* N at the fcc Rh Σ7 (321)[1̄11] symmetric tilt GB, 1 solute atom per 0.81 nm²: RPBE (remark: only its sign in r2SCAN was checked against measurements) change in ideal work of separation per segregant atom, Rice-Wang thermodynamic model, segregant remaining at its as-fractured site (negative if embrittling) -1.18 eV
* S substituting for Cu at the (211) twin boundary in θ-CuAl2, one solute atom per 0.74 nm²: GGA-PBEsol (remark: not checked against measurements) ΔW_sep per solute atom (Rice-Wang), solute at the most stable site of either fracture surface, negative for embrittlement -2.39 eV